Crystal & Space group & Case & Functional & Remark & Result \\
\hline
Sr2GeO4 & P2_1/c & Nb_Ge defect, 1-in-4 replacement & GGA-PBEsol & - & calculated largest gap near E_F 3.371 eV; calculated HOMO-LUMO energy gap ΔE_HL 0.000 eV \\
YB2C2 & I4/mcm & Ta_Y defect, 1-in-8 replacement & optB88-vdW & - & electronic density of states near the Fermi level (within about 0.4 eV) 0.167 states/eV per atom \\
InGa3P2As2 & Pmm2 & V_As× defect (next to 4 Ga), 32-atom supercell & PBEsol+D3 & doubtful & total spin magnetic moment of the cell 0.409 μB; maximum site-projected spin moment 0.042 μB \\
YAu2Al2 & I4/mmm & O_i× defect, 25-atom supercell & HSE & - & electronic density of states near the Fermi level (within about 0.4 eV) 0.371 states/eV per atom \\
Rh7Al & Fm-3m & - & r²SCAN & - & electronic density of states near the Fermi level (within about 0.4 eV) 0.937 states/eV per atom \\
Y2Ni2Al3Ga & Cm & - & HSE & - & bulk modulus K 96 GPa \\
NiHgF6 & R-3 & - & RS-DDH & - & calculated largest gap near E_F 3.326 eV; calculated HOMO-LUMO energy gap ΔE_HL 3.326 eV \\
Ir2PtNiAl4 & P4mm & (110) facet, slab thickness = 4.2 Å & HSE & - & electronic density of states near the Fermi level (within about 0.2 eV) 0.353 states/eV per atom \\
PdCu4Sb & F-43m & Co_Cu defect, 1-in-16 replacement & r²SCAN+rVV10 & - & electronic density of states near the Fermi level (within about 0.4 eV) 0.422 states/eV per atom; spin polarization near the Fermi level -5.32 %; total spin magnetic moment of the cell 1.918 μB; maximum site-projected spin moment 1.922 μB \\
Zr7C2N5 & C2/m & H_i× defect, 42-atom host supercell, chemical potentials taken from the elemental phases & DFT-LDA & doubtful: it includes the strain energy of another functional's geometry & ΔE_f 0.60 eV \\
W3MoS4Te4 & - & Se_S defect (site 2 of 2) in a sheet, 1-in-12 replacement & HISS & - & E_vac − E_VBM 5.56 eV \\
Co2FeSi & Fm-3m & Li_Fe defect, 1-in-8 replacement & GGA-PBEsol & doubtful & spin polarization near the Fermi level -54.06 % \\
WCo5Pt6 & Cmmm & - & EAM (force field) & - & bulk modulus K 240 GPa \\
Hf2FeCu & P4/mmm & - & PET-OMat-S (machine-learned potential) & without LO-TO splitting & highest phonon wavenumber at q = 0 (without LO–TO splitting) 187 cm⁻¹ \\
MnHfSb2 & P-3m1 & (10-10) facet, slab thickness = 13.7 Å & r²SCAN & - & work function φ 4.75 eV \\
SnSi2As4 & P-42m & Bi_Sn defect, 1-in-4 replacement & GGA-PBEsol & - & substitution energy 0.76 eV \\
Nb8Mn5Fe3 & Pm-3m & - & SevenNet-l3i5 (machine-learned potential) & - & Voigt–Reuss–Hill shear modulus 36.78 GPa; E_Hill 103.7 GPa; elastic stiffness coefficient c11 246.7 GPa; elastic stiffness coefficient c12 161.1 GPa; elastic stiffness coefficient c44 33.24 GPa; ω_max(Γ) of the simulation cell 253.5 cm⁻¹ \\
Pt2NiAl4 & R-3m & (10-10) facet, slab thickness = 4.8 Å & DFT-LDA & - & work function φ 4.45 eV \\
orthorhombic BaVS3 & - & - & GGA-PBEsol & - & electronic density of states near the Fermi level (within about 0.2 eV) 0.587 states/eV per atom; spin polarization near the Fermi level 77.39 %; maximum site-projected spin moment 0.481 μB \\
Y5TeSe5 & C2/m & (100) surface, 12.2 Å film & r²SCAN+SOC & doubtful: it includes the strain energy of another functional's geometry & surface formation energy 1.24 J m⁻² \\
Ti6MoCo5 & Cmmm & - & EAM (force field) & - & volume 14.7 Å³ per atom \\
Ag2CuAl2 & R3m & - & r²SCAN & - & a-axis lattice constant 2.864 Å; c-axis lattice parameter 32.79 Å \\
Ca2PbSnO6 & P2_1/c & - & GGA-PBEsol & - & Voigt–Reuss–Hill shear modulus 65.37 GPa; E_Hill 169.3 GPa; Poisson's ratio ν_H in the Hill approximation 0.295; v_L (polycrystal) 5.919 km s⁻¹; aggregate shear-wave velocity V_S 3.192 km s⁻¹ \\
In8AlGaP6Sb4 & C2 & - & HSE & - & mass density 5.005 g/cm³; average nearest-neighbor distance ⟨d_NN⟩ 2.600 Å; a-axis lattice constant 6.071 Å; b 30.39 Å; c-axis lattice parameter 6.071 Å; conventional unit cell angle β 90.30 degrees \\